cassiterite (stannic oxide), Tc_Sn center, ground-state structure at each charge state q; HSE06 hybrid DFT (remark: the supercell may bias an open shell's anisotropy; not checked against measurements); gradient of formation energy against tensile biaxial strain, (001) plane, charge +1, p-type limit (E_F at VBM): 85 meV/%; strain derivative of the defect formation energy under uniaxial tension along [100], charge state +1, Fermi level at the VBM: 18 meV/%
Si2N2O [Cmc21], Al on Si's site next to Al on Si's site, in its lowest form at each charge; HSEsol (remark: the supercell may bias an open shell's anisotropy; not checked against measurements); gradient of formation energy against tensile biaxial strain, (001) plane, charge -1, p-type limit (E_F at VBM): -210 meV/%; strain derivative of the defect formation energy under uniaxial tension along [100], charge state -1, Fermi level at the VBM: -118 meV/%
rutile germanium oxide, Fe_Ge center, ground-state structure at each charge state q; HSE06 hybrid DFT (remark: the supercell may bias an open shell's anisotropy; not checked against measurements); gradient of formation energy against tensile biaxial strain, (001) plane, charge +1, p-type limit (E_F at VBM): -1 meV/%; strain derivative of the defect formation energy under uniaxial tension along [100], charge state +1, Fermi level at the VBM: 0 meV/%
α-quartz silicon dioxide, Zr_Si–Hf_Si complex, ground-state structure at each charge state q; r2SCAN meta-GGA (remark: the supercell may bias an open shell's anisotropy; depends on the cell's size; not checked against measurements); gradient of formation energy against tensile biaxial strain, (001) plane, charge +1, p-type limit (E_F at VBM): -100 meV/%; strain derivative of the defect formation energy for uniaxial stress along [100] (tensile strain positive), charge state +1, E_F at the VBM, minimum over defect orientations: -77 meV/%; upper limit over orientations of the formation energy vs. tensile strain slope, uniaxial stress along [100], charge +1, Fermi energy at the valence band edge: -2 meV/%
monoclinic hafnium dioxide, Cu_i–Ca_Hf complex, ground-state structure at each charge state q; HSE06 hybrid DFT (remark: the supercell may bias an open shell's anisotropy; not checked against measurements); strain derivative of the formation energy in charge state 0 under tensile biaxial strain in the (001) plane: -239 meV/%; strain coefficient of the formation energy for uniaxial stress along [100], tension positive, charge state q = 0: -128 meV/%
hexagonal lanthanum(III) oxide, N_O–Al_La complex, ground-state structure at each charge state q; HSE06 hybrid DFT (remark: the supercell may bias an open shell's anisotropy; not checked against measurements); gradient of formation energy against tensile biaxial strain, (001) plane, charge +4, p-type limit (E_F at VBM): -63 meV/%; strain derivative of the defect formation energy for uniaxial stress along [100] (tensile strain positive), charge state +4, E_F at the VBM, minimum over defect orientations: -40 meV/%; upper limit over orientations of the formation energy vs. tensile strain slope, uniaxial stress along [100], charge +4, Fermi energy at the valence band edge: 16 meV/%
rhombohedral perovskite lanthanum aluminum oxide, Ca_La center, ground-state structure at each charge state q; DD-r2SCAN (remark: rough, as the host's stress is far from linear; the supercell may bias an open shell's anisotropy; not checked against measurements); strain derivative of the formation energy in charge state 0 under tensile biaxial strain in the (001) plane: 27 meV/%; lowest slope of formation energy vs. tensile strain among defect orientations, uniaxial stress along [100], charge 0: -20 meV/%; maximum ∂E_form/∂ε over orientations, uniaxial tension along [100] with lateral relaxation, charge state 0: 34 meV/%